| Crystal | Space group | Method | Result |
|---|---|---|---|
| TiTaMn₄ | F4̄3m | r2SCAN | intraband plasma frequency 2.81 eV; √⟨v_F²⟩ 2.13 ×10⁵ m/s; product of electrical resistivity ρ and carrier mean free path λ 14.2 ×10⁻¹⁶ Ω m² |
| PdAu6Al | Amm2 | r2SCAN | intraband plasma frequency 5.98 eV; √⟨v_F²⟩ 9.02 ×10⁵ m/s; product of electrical resistivity ρ and carrier mean free path λ 13.2 ×10⁻¹⁶ Ω m²; plasma frequency along the direction where it is lowest 5.64 eV; ω_p,max 6.58 eV; ρ_0λ along the best axis 11.4 ×10⁻¹⁶ Ω m² |